Calculated properties

Q: What does revPBE0 give for Ir4Sb4TeS3 [#146]?
A: The calculated energy band gap is 2.55 eV.

Task: estimate the GW (G0W0@PBE) result for tetragonal TlInTe2 [I4/mcm] (-3% biaxial strain in the (100) plane).
Answer: calculated energy band gap 1.14 eV
As measured, unstrained TlInTe2 (I4/mcm) has a band gap of 0.86 eV (indirect).

Task: estimate the HSE06 result for ordered Ca3As1.5P0.5 [#8].
Answer: calculated energy band gap 1.55 eV

Task: estimate the HSE06 result for SnZrSr2O6 [#12].
Answer: calculated energy band gap 5.83 eV

Task: estimate the GGA-PBEsol result for CdPt4U [#216] (remark: not the ground state).
Answer: calculated energy band gap 0.00 eV

Q: What does GW (G0W0@r²SCAN) give for AlNbO4 [P21212] (-0.5% biaxial strain in the (100) plane)?
A: The calculated energy band gap is 3.88 eV.

Q: What does vdW-DF2 give for As2Te5 [#12] (+1% biaxial strain parallel to (100))?
A: The calculated energy band gap is 0.00 eV.

Q: What does HSE06+D3(BJ) give for 2H-NbSe2 [P63/mmc]?
A: The calculated energy band gap is 0.00 eV.
Experimentally, it has a band gap of 0 eV (2H, a metal, no gap).

Task: estimate the MS-PBEl result for ordered RuSi1.5Ge0.5 [#224] (with the lattice vectors of Co2Si3Ge).
Answer: calculated energy band gap 0.00 eV

Task: estimate the r²SCAN+SOC result for TaGeSe2 [P63/mmc].
Answer: calculated energy band gap 0.00 eV

Task: estimate the B1WC result for Si2H7NS [#9].
Answer: calculated energy band gap 4.00 eV

Task: estimate the MVS result for MgCd5Te6 [P3m1].
Answer: calculated energy band gap 2.49 eV